Simulation summary

- TlAgMn3Te4 [Ima2]: r2SCAN+rVV10 enthalpy of formation -0.4 eV per atom
- CaNd3Sc4Te8 [P-3m1]: r2SCAN redness minus yellowness (a* − b*) 12
- Ta5Sb3As [Cm]: r2SCAN, intrinsic part, bands filled at 300 K SHC for spin along the spin-current direction (r2SCAN) 173 ħ/e S/cm, spin-Hall conductivity (SHC) at the r²SCAN level -761 ħ/e S/cm
- TiO(SeO3) [C2/m]: r2SCAN+D4 lowest optic-mode frequency ω_opt,min 36 1/cm, maximum phonon frequency ω_max at Γ (with NAC) 933 1/cm, summed width of the hyperbolic frequency windows 571 1/cm, ω_min of the polar optical modes 106 1/cm
- Nb2B2C [R-3m]: linear response in PBEsol electron-phonon coupling constant 0.78
- SrThAsP(100) [I4_1md]: r2SCAN+rVV10 surface energy σ 0.8 J/m^2
- CaHf2O5 [P2_1/c], NSP calculation: HSE06 volume per atom 11 Å3/atom
- zircon-type HoVO4: r2SCAN+rVV10 enthalpy of formation -3.4 eV per atom
- Al4GeP4S [P3m1]: HSE06+D3 computed bandgap energy 0.5 eV
- YAl(BO3)2 [R-3], temperature: 300: Boltzmann equation in r2SCAN direction-averaged lattice contribution to the thermal conductivity at room temperature from Boltzmann transport theory at the r2SCAN level 11.63 W/(m K), minimum principal component of κph(300 K) from the BTE at the r²SCAN level 9.87 W/(m K), anisotropy factor κ_lat(max)/κ_lat(min) at room temperature from the BTE with the r2SCAN meta-GGA 1.27, mean ratio of phonon line width to phonon frequency at room temperature (DFT-BTE, r2SCAN) 1.33 %, ratio of coherence conductivity κc to total lattice thermal conductivity κL at room temperature (BTE with the r2SCAN functional) 3.21 %
- ordered LiMg0.5Hg0.5 [Fm-3m]: r2SCAN crystallographic density Dx 5.65 g/cm³, decomposition energy (negative if stable) 40 meV per atom, cohesive energy per atom 1.60 eV per atom, DOS at EF 0.31 per eV per atom
- Cs2PtTe8Se8 [P-4b2]: r2SCAN+rVV10 enthalpy of formation -0.3 eV per atom
- BiGeO4 [P2/c]: r2SCAN+rVV10 volume per atom 12 Å3/atom
- Ti5ReOs4 [R-3m]: PBEsol electrical resistivity of a square nanowire 8 nm wide at room temperature 21.2 μΩ cm
- Na3AgGaVO4 [R3m]: r2SCAN crystallographic density Dx 4.91 g/cm³, decomposition energy (negative if stable) 130 meV per atom, cohesive energy per atom 4.24 eV per atom, DOS at EF 0.15 per eV per atom
- GaAlS3 [Cm]: r2SCAN+rVV10 volume per atom 21 Å3/atom